Calculated properties

With HSE06 ΔSCF on r2SCAN geometries, we obtain for a Li interstitial neighboring substitutional Ge in diamond cubic elemental silicon (Fd-3m) (charge +1, atom: Li with 1 Ge at 2.44 Å and 9 Si at 2.45 to 2.76 Å, part of the defect) (remark: such values missed their lab check, which had only other elements; one k-point can split like atoms by about 0.3 eV) a core-level Li 1s binding-energy shift (relative to interstitial Li at charge +1) of 0.03 eV.

Calculations on a Li-on-Zn substitution neighboring a F-on-O substitution in InGaZnO<sub>4</sub> (indium gallium zinc oxide) (P2/m) (Ga and Zn ordered in rows, charge 0, on the O site with 1 Zn at 1.98 Å and 3 In at 2.15 to 2.17 Å, atom: Li with 4 O at 1.94 to 2.18 Å and 1 F at 2.10 Å, part of the defect) with r2SCAN ΔSCF (remark: such values missed their lab check, which had only other elements) yield a core-level Li 1s binding-energy shift (relative to Li on Zn's site at charge -1) of 0.60 eV, an initial-state part of the Li 1s shift (relative to Li on Zn's site at charge -1) of 0.54 eV and a final-state (screening) part of the Li 1s shift (relative to Li on Zn's site at charge -1) of 0.06 eV.

Calculations on Li on In's site in bixbyite In2O3 (Ia-3) (charge 0, on the In site with 6 O at 2.13 to 2.23 Å, atom: Li with 6 O at 2.10 to 2.24 Å, part of the defect) with HSE06 ΔSCF on r2SCAN geometries (remark: such values missed their lab check, which had only other elements) yield a core-level Li 1s binding-energy shift (relative to Li on In's site at charge -2) of 0.56 eV.

Calculations on Li on Zn's site next to Si on Zn's site in wurtzite ZnO (P63mc) (charge +1, atom: Li with 4 O at 1.92 to 2.22 Å, part of the defect) with PBEsol ΔSCF on r2SCAN geometries (remark: such values missed their lab check, which had only other elements) yield a core-level Li 1s binding-energy shift (relative to Li on Zn's site at charge -1) of 1.09 eV.